crystal & space group & system & functional & work function [eV] \\
\hline
tetragonal SrRuGe$_3$ (1 0 0) & I4mm, no. 107 & 8.9 Å film & r2SCAN+SOC & 3.74 \\